First-principles data

According to DFT-r2SCAN, Be3CH2 (P-62m) has a cell volume per atom of 7.1 Å³/atom.